{"formula": "Ti5Si3", "sg": "No. 193", "case": "diffusion of interstitial Ar, at the highest saddle for diffusion along [001], Ar next to 3 Ti", "xc": "DFT-r2SCAN", "lower local-mode energy ħω_⊥ of argon transverse to the path (frozen host) [meV]": 41, "ħω of Ar (stiffer of two modes perpendicular to the path, fixed host) [meV]": 42}